Computed values

HSE run on FrYbSe2 (space group R-3m, #166) finished: magnitude of the largest Yb magnetic moment within atomic spheres = 0.96 μ_B
HSE run on Ba3Ce2O6 (space group C2/m, #12) finished: magnitude of the largest Ce magnetic moment within atomic spheres = 0.90 μ_B
HSE run on LaCe2UO8 (space group Pmmm, #47) finished: magnitude of the largest U magnetic moment within atomic spheres = 0.88 μ_B
HSE run on Ba3Pd2PaO9 (space group P-3m1, #164) finished: magnitude of the largest Pd magnetic moment within atomic spheres = 0.38 μ_B
HSE run on Ti4V(PO4)6 (space group R-3, #148) finished: magnitude of the largest V magnetic moment within atomic spheres = 2.32 μ_B
HSE run on Sr2W3O10 (space group C2/m) finished: magnitude of the largest W magnetic moment within atomic spheres = 0.31 μ_B
HSE run on KSrMnO4 (space group P2_12_12_1, #19) finished: magnitude of the largest Mn magnetic moment within atomic spheres = 1.55 μ_B
HSE run on BaYbCo4O7 (space group Cc, #9) finished: magnitude of the largest Co magnetic moment within atomic spheres = 2.85 μ_B, magnitude of the largest Yb magnetic moment within atomic spheres = 0.99 μ_B, magnitude of the largest O magnetic moment within atomic spheres = 0.22 μ_B
HSE run on Hf3TiN4 (space group Pm-3m, #221) finished: magnitude of the largest Ti magnetic moment within atomic spheres = 0.68 μ_B
HSE run on LiUGeO5 (space group C2/c, #15) finished: magnitude of the largest U magnetic moment within atomic spheres = 0.88 μ_B
HSE run on Tl2CuHgI6 (space group C2/m, #12) finished: magnitude of the largest Cu magnetic moment within atomic spheres = 0.37 μ_B
HSE run on SrCeNi2P2 (space group P-3m1, #164) finished: magnitude of the largest Ce magnetic moment within atomic spheres = 0.44 μ_B, magnitude of the largest Ni magnetic moment within atomic spheres = 0.22 μ_B
HSE run on Cs2VH4F10 (space group P2_1/c, #14) finished: magnitude of the largest V magnetic moment within atomic spheres = 0.77 μ_B
HSE run on Rb2ZnCoF6 (space group Fm-3m, #225) finished: magnitude of the largest Co magnetic moment within atomic spheres = 2.67 μ_B
HSE run on BiSc6O12 (space group R-3) finished: magnitude of the largest O magnetic moment within atomic spheres = 0.12 μ_B
HSE run on (NH4)2NaVF6 (space group C2/m) finished: magnitude of the largest V magnetic moment within atomic spheres = 1.54 μ_B